{"formula": "ZnSe", "sg": "R3m, No. 160", "case": "+1% biaxial strain in the (0001) plane", "xc": "PBE+D4", "computed minimum direct energy gap [eV]": 1.252, "lab value": "unstrained ZnSe (zincblende, F-43m): band gap 2.7 eV (298 K)"}
{"formula": "Ga5N2P2As", "sg": "R3m, No. 160", "xc": "DFT (PBE)", "atomic volume [Å3/atom]": 17.7}
{"formula": "Ta2LiNaO6", "sg": "R3, No. 146", "case": "-3% uniaxial strain along [1-100]", "xc": "MACE-MPA-0 (machine-learned potential)", "atomic volume [Å3/atom]": 11.5}
{"formula": "Sc3SbTe6", "case": "nanosheet", "xc": "hybrid DFT (HSE06)", "remark": "doubtful", "ionization potential [eV]": 6.06}
{"formula": "TiHfSi2O8", "sg": "Pm, No. 6", "case": "-3% biaxial strain in the (001) plane", "xc": "DFT (PBE)", "atomic volume [Å3/atom]": 9.5}
{"formula": "MgBr2", "sg": "R-3m", "xc": "PBE+D3(BJ)", "incompressibility [GPa]": 20}
{"formula": "SnPb", "sg": "R-3m, No. 166", "xc": "DFT (PBE)", "atomic volume [Å3/atom]": 30.1}
{"formula": "CrTi2WN4", "sg": "P-3m1, No. 164", "xc": "SevenNet-0 (machine-learned potential)", "remark": "not the ground state", "lowest ω_opt(Γ) (< 0 if imaginary) [cm⁻¹]": -80.17}
{"formula": "Cd3Pb2S4Se", "sg": "Imm2, No. 44", "xc": "PET-OMat-S (machine-learned potential)", "ΔEf [eV atom⁻¹]": -0.52}
{"formula": "IrPdRu2Si2", "sg": "P-6m2, No. 187", "xc": "DFT (PBE)", "density of states within about 0.2 eV of the Fermi energy [states/eV per atom]": 0.917}
{"formula": "Ti3SnPb2O9", "sg": "P4/mmm, No. 123", "xc": "DFT (PBE)", "unit-cell parameter a [angstrom]": 3.962, "lattice parameter c [angstrom]": 11.88, "calculated density [g/cm³]": 7.307, "average nearest-neighbour interatomic distance [angstrom]": 2.141}
{"formula": "CsCl-type SiRu", "sg": "Pm-3m", "xc": "DFT (PBE)", "density of states within about 0.2 eV of the Fermi energy [states/eV per atom]": 0.127}
{"formula": "TiVO4", "sg": "I-4m2", "case": "+3.6% biaxial strain in the (001) plane, other dimensions held", "xc": "DFT (LDA)", "net magnetic moment μ [Bohr magnetons per atom]": 0.14}
{"formula": "K10N3Br", "sg": "P-6m2, No. 187", "xc": "DFT (PBEsol)", "remark": "doubtful", "average of the 6 shortest interatomic distances from the Br site [angstrom]": 3.914}
{"formula": "Cd2Sn2P2IBr", "case": "nanosheet", "xc": "DFT (LDA)", "remark": "doubtful", "ionization potential [eV]": 5.54}
{"formula": "hexagonal-diamond Ge", "xc": "hybrid DFT (HSE06)", "computed minimum direct energy gap [eV]": 0.402}
{"formula": "WC-type VN", "sg": "P-6m2", "xc": "LAK", "remark": "doubtful", "density of states within about 0.2 eV of the Fermi energy [states/eV per atom]": 0.093}
{"formula": "NbAlSr2O6", "sg": "P4/mmm, No. 123", "case": "+1.5% uniaxial strain along [100], other dimensions held", "xc": "DFT (r2SCAN)", "remark": "doubtful", "me* [m_e]": 0.44}
{"formula": "AlGaScN3", "sg": "Cc, No. 9", "xc": "DFT (PBEsol)", "me* [m_e]": 1.12}
{"formula": "CdSnPAs", "sg": "R3m", "xc": "DFT (r2SCAN)", "remark": "doubtful: it includes the strain energy of another functional's geometry", "ΔEf [eV atom⁻¹]": -0.14}
{"formula": "MoFe", "sg": "Cmme", "case": "+2% uniaxial strain along [100]", "xc": "DFT (PBEsol)", "unit-cell parameter a [angstrom]": 3.165, "lattice constant b [angstrom]": 4.142, "lattice parameter c [angstrom]": 8.138, "calculated density [g/cm³]": 9.451, "average nearest-neighbour interatomic distance [angstrom]": 2.489, "shortest center-to-vertex distance in the Mo coordination polyhedron [angstrom]": 2.569, "lab value": "unstrained MoFe (P42/mnm): density 9 g/cm³"}
{"formula": "HgSO4", "sg": "F-43m", "xc": "DFT (r2SCAN)", "me* [m_e]": 0.46}
{"formula": "In3PAs2", "sg": "Imm2", "xc": "DFT (LDA)", "remark": "doubtful", "Debye temperature derived from elastic moduli [K]": 250.2}
{"formula": "In6AlAs4Sb3", "sg": "Imm2", "xc": "DFT (LDA)", "unit-cell parameter a [angstrom]": 4.370, "lattice constant b [angstrom]": 4.384, "lattice parameter c [angstrom]": 42.85, "calculated density [g/cm³]": 5.587, "average nearest-neighbour interatomic distance [angstrom]": 2.645, "shortest center-to-vertex distance in the In coordination polyhedron [angstrom]": 2.631}